Calculated properties

Formula	Symmetry	Case	Method	Remark	Result
Ta8Pt	Fmmm	(001) surface, 13.6 Å film	HSE03	-	density of states within about 0.2 eV of the Fermi level 0.843 states/eV per atom
CrBr2	P42/mnm	(001)-oriented surface, thickness t = 7.5 Å	r²SCAN+rVV10	-	net magnetic moment 1.33 μB/atom
ordered Ta0.5Nb0.5C	P4/nmm	(100)-oriented surface, thickness t = 6.3 Å	HSE06	-	density of states within about 0.2 eV of the Fermi level 0.334 states/eV per atom
BaSrVO4	Cmcm	-	PET-OMat-S (machine-learned potential)	-	bulk modulus 97 GPa
ordered In0.4Ga0.6P0.2As0.8	Imm2	-	PBEsol	-	bulk modulus 65 GPa
VMo2CrN4	P-6m2	titanium atom occupying a molybdenum lattice site (Ti_Mo), 1 in every 8 substituted	r²SCAN+rVV10	-	density of states within about 0.4 eV of the Fermi level 0.441 states/eV per atom
K2AgCoH6	P-3m1	-	HSE06	-	theoretical widest gap near the Fermi level 3.329 eV; theoretical gap between filled and empty levels 3.329 eV
Li3YAs2	-	(10-10) slab, ~11 Å thick, indexed on the ordered crystal's axes, outermost Li replaced by In	HSEsol	-	theoretical band gap 0.00 eV
MnMoP2	P63/mmc	-	MACE-MPA-0 (machine-learned potential)	-	elastic constant C44 168.3 GPa; Poisson's ratio (Hill average) 0.226; longitudinal speed of sound in a polycrystal 6.973 km/s; transverse speed of sound in a polycrystal 4.151 km/s; elastic Debye temperature 575.9 K
ordered Ba0.5Sr0.5SnO2	Pmm2	-	r²SCAN+D3(BJ)	-	formation energy -2.17 eV/atom
CuSn2S4	Fd-3m	-	LDA	-	density of states within about 0.4 eV of the Fermi level 0.377 states/eV per atom
Li3CeBiAs	C2/m	-	r2SCAN	doubtful: it includes the strain energy of another functional's geometry	energy of mixing from Li3CeAs2 and Li3CeBi2 in the P-3m1 structure 22.59 meV/atom
ordered SnCd0.25Hg0.75S2	P-3m1	-	PET-OMat-S (machine-learned potential)	-	bulk modulus 16 GPa
La3IrNi2Sn3	P-62m	(10-10) surface, 12.8 Å film	BEEF-vdW	-	density of states within about 0.2 eV of the Fermi level 0.557 states/eV per atom
Pd3Al	Pm-3m	-	r2SCAN	-	bulk modulus 183 GPa
Bi2In2Sb2Te9	Cm	-	MS1	doubtful: it includes the strain energy of another functional's geometry	formation energy -0.18 eV/atom